Calculated properties

formula, system, theory, remark, "C 1s core-level binding energy (CLBE, from the surface's pre-adsorption vacuum level, aligned to one measured peak) [eV]"
hydroxylated m-HfO2(001) at a bridging OH coverage of 7.6 nm⁻², "C atom (in C8H25N4Sn; bonded to 3 H and N; one of 8 alike) of reacted Sn(NMe2)4 (turned into C8H25N4Sn (with H from the slab, on Hf and O)), adsorbed at an areal density of 0.95/nm²", r²SCAN ΔSCF on r²SCAN+rVV10 geometries, "its lab check passed, but had no case like this; other products may be lower", 290.92
α-cristobalite SiO2(101) with 4.9 Q³ silanols/nm², "C atom (in C7H17HfN2O2; bonded to H and 2 O) of the adsorbed product of the step O-Hf(NEtMe)3* + HCOOH → O-Hf(NEtMe)2(O2CH)* + HNEtMe (earlier: Hf(NEtMe)4 binds at O-H and loses NEtMe as HNEtMe), adsorbed at an areal density of 0.61/nm²", r²SCAN ΔSCF on r²SCAN+rVV10 geometries, "its lab check passed, but had no case like this; the product may have lower forms; less sure, as electrons probably drifted into a level that the hole pulls down", 294.40